Q: What does DFT (r2SCAN) give for Br substituting for Te (site 1 of 2) in Cu2CdGeSTe3 (Cm) (1 in 12)?
A: The calculated largest energy gap near the Fermi level is 0.333 eV and the calculated electronic gap between occupied and empty levels is 0.000 eV.

Q: What does r²SCAN+D4 give for neutral Cd on the Zn site (site 5 of 5) in Cd3Zn5Te8 (R3m) (48 atoms per supercell)?
A: The calculated largest energy gap near the Fermi level is 1.255 eV and the calculated electronic gap between occupied and empty levels is 1.255 eV.